InCsI2 (P-3m1, No. 164), (10-10) surface, 13.4 Å slab by PBE → average distance from each atom to its closest neighbor 3.494 Å, vertical distance between the film's topmost and bottommost nuclei 11.08 Å, separation of the closest pair of atoms 3.294 Å
PtHfGe2 (Pmn21, No. 31), (100) surface, 7.7 Å slab by PBE → average distance from each atom to its closest neighbor 2.616 Å, vertical distance between the film's topmost and bottommost nuclei 6.202 Å, separation of the closest pair of atoms 2.462 Å
NiRuSi2 (P21, No. 4), (100) surface, 9.1 Å slab by r2SCAN → average distance from each atom to its closest neighbor 2.333 Å, vertical distance between the film's topmost and bottommost nuclei 8.058 Å, separation of the closest pair of atoms 2.302 Å
ordered NiS0.5Se0.5 (P4mm, No. 99), 2D slab, 5 ML by rev-vdW-DF2 → average distance from each atom to its closest neighbor 2.239 Å, geometric thickness (center to center of the outermost atoms) 22.00 Å, mean interlayer distance 4.864 Å
SiC (Pmma), (100) surface, 9.0 Å film by r2SCAN → average distance from each atom to its closest neighbor 1.766 Å, vertical distance between the film's topmost and bottommost nuclei 7.792 Å, separation of the closest pair of atoms 1.545 Å
TiGeSi (P2/c, No. 13), (001) surface, 12.1 Å slab by PBE → average distance from each atom to its closest neighbor 2.552 Å, vertical distance between the film's topmost and bottommost nuclei 11.35 Å, separation of the closest pair of atoms 2.472 Å
PtMo (Pmma, No. 51), (001) surface, 19.6 Å slab by LDA → average distance from each atom to its closest neighbor 2.692 Å, vertical distance between the film's topmost and bottommost nuclei 17.67 Å, separation of the closest pair of atoms 2.660 Å
ZrPtGe2 (Pmn21), (100) surface, 8.2 Å film by PBEsol → average distance from each atom to its closest neighbor 2.591 Å, vertical distance between the film's topmost and bottommost nuclei 6.457 Å, separation of the closest pair of atoms 2.480 Å
ilmenite-type SnCdO3, (0001) surface, 14.8 Å slab by LDA → average distance from each atom to its closest neighbor 2.068 Å, vertical distance between the film's topmost and bottommost nuclei 12.78 Å, separation of the closest pair of atoms 2.024 Å
chalcopyrite CuInSe2 (I-42d), (110) surface, 8.2 Å film by PBEsol → average distance from each atom to its closest neighbor 2.400 Å, vertical distance between the film's topmost and bottommost nuclei 6.632 Å, separation of the closest pair of atoms 2.303 Å
Al2NiNb (I-4m2, No. 119), (100) surface, 3.8 Å slab by PBEsol → average distance from each atom to its closest neighbor 2.513 Å, vertical distance between the film's topmost and bottommost nuclei 2.739 Å, separation of the closest pair of atoms 2.461 Å
ordered GaP0.4As0.4Sb0.2 (Imm2, No. 44), (100) surface, 4.0 Å slab by PBEsol → average distance from each atom to its closest neighbor 2.362 Å, vertical distance between the film's topmost and bottommost nuclei 5.128 Å, separation of the closest pair of atoms 2.277 Å
HfTiO4 (C2/m), (100) surface, 5.0 Å film by PBEsol → average distance from each atom to its closest neighbor 1.940 Å, vertical distance between the film's topmost and bottommost nuclei 3.442 Å, separation of the closest pair of atoms 1.875 Å
GaIn2Se2S (Cm, No. 8), 2D slab, 2 ML by PBE+D3(BJ) → average distance from each atom to its closest neighbor 2.531 Å, geometric thickness (center to center of the outermost atoms) 13.44 Å, mean interlayer distance 8.153 Å
Ti2CN (P4/mmm, No. 123), (110) surface, 8.5 Å slab by PBEsol → average distance from each atom to its closest neighbor 2.059 Å, vertical distance between the film's topmost and bottommost nuclei 6.495 Å, separation of the closest pair of atoms 1.973 Å
monoclinic TiO, (100) surface, 5.3 Å slab by PBEsol → average distance from each atom to its closest neighbor 1.896 Å, vertical distance between the film's topmost and bottommost nuclei 4.204 Å, separation of the closest pair of atoms 1.837 Å
InCo2Zr2 (P4/mbm, No. 127), (100) surface, 10.6 Å slab by PBEsol → average distance from each atom to its closest neighbor 2.582 Å, vertical distance between the film's topmost and bottommost nuclei 9.177 Å, separation of the closest pair of atoms 2.480 Å
TaNbCN (Pmm2), (010) surface, 11.0 Å film by PBEsol → average distance from each atom to its closest neighbor 2.141 Å, vertical distance between the film's topmost and bottommost nuclei 9.096 Å, separation of the closest pair of atoms 2.056 Å
KCu3S2 (C2/m), (100) surface, 6.6 Å film by PBEsol → average distance from each atom to its closest neighbor 2.343 Å, vertical distance between the film's topmost and bottommost nuclei 5.547 Å, separation of the closest pair of atoms 2.202 Å
PbTh, (11-20)-oriented film, t ≈ 9 Å, outermost Pb atoms replaced with Sn by PBEsol → average distance from each atom to its closest neighbor 3.276 Å, geometric thickness (center to center of the outermost atoms) 6.582 Å, distance from a substituent to the closest unsubstituted atom of the slab 3.291 Å
ordered Cd0.5Hg0.5Te (P3m1, No. 156), (11-20) surface, 6.9 Å slab by r2SCAN → average distance from each atom to its closest neighbor 2.787 Å, vertical distance between the film's topmost and bottommost nuclei 5.024 Å, separation of the closest pair of atoms 2.764 Å
IrNa4O4 (I4/m, No. 87), (001) surface, 9.4 Å slab by PBEsol → average distance from each atom to its closest neighbor 2.078 Å, vertical distance between the film's topmost and bottommost nuclei 7.064 Å, separation of the closest pair of atoms 1.911 Å
orthorhombic Cu2GeSe3, (100) surface, 4.0 Å slab by r2SCAN → average distance from each atom to its closest neighbor 2.318 Å, vertical distance between the film's topmost and bottommost nuclei 2.536 Å, separation of the closest pair of atoms 2.297 Å
VTiO4 (P-421m, No. 113), (100) surface, 6.8 Å slab by PBEsol → average distance from each atom to its closest neighbor 1.823 Å, vertical distance between the film's topmost and bottommost nuclei 6.464 Å, separation of the closest pair of atoms 1.746 Å
tetragonal InTe (I4/mcm), (101) surface, 8.3 Å film by PBE → average distance from each atom to its closest neighbor 2.899 Å, vertical distance between the film's topmost and bottommost nuclei 6.531 Å, separation of the closest pair of atoms 2.679 Å
Ni2Co (P-3m1, No. 164), (0001) surface, 18.0 Å slab by PBEsol → average distance from each atom to its closest neighbor 2.430 Å, vertical distance between the film's topmost and bottommost nuclei 15.95 Å, separation of the closest pair of atoms 2.417 Å
NbTiGe2Si2 (C2, No. 5), (100) surface, 8.5 Å slab by PBEsol → average distance from each atom to its closest neighbor 2.587 Å, vertical distance between the film's topmost and bottommost nuclei 6.780 Å, separation of the closest pair of atoms 2.544 Å
tetragonal ZrO2, (100) surface, 5.4 Å slab by PBEsol → average distance from each atom to its closest neighbor 2.065 Å, vertical distance between the film's topmost and bottommost nuclei 3.809 Å, separation of the closest pair of atoms 2.041 Å
CoIrSi2 (P21, No. 4), (001) surface, 9.2 Å slab by PBEsol → average distance from each atom to its closest neighbor 2.339 Å, vertical distance between the film's topmost and bottommost nuclei 7.491 Å, separation of the closest pair of atoms 2.282 Å
4H-NbSe2 (P-6m2), sheet, 4 layers by r²SCAN+D3(BJ) → average distance from each atom to its closest neighbor 2.597 Å, geometric thickness (center to center of the outermost atoms) 22.43 Å, mean interlayer distance 6.366 Å
Ca2PtZn (Amm2), (010) surface, 6.3 Å film by PBE → average distance from each atom to its closest neighbor 2.756 Å, vertical distance between the film's topmost and bottommost nuclei 4.851 Å, separation of the closest pair of atoms 2.534 Å
TiO2 (Pnma, No. 62), (001) surface, 4.5 Å slab by PBE → average distance from each atom to its closest neighbor 1.868 Å, vertical distance between the film's topmost and bottommost nuclei 3.216 Å, separation of the closest pair of atoms 1.816 Å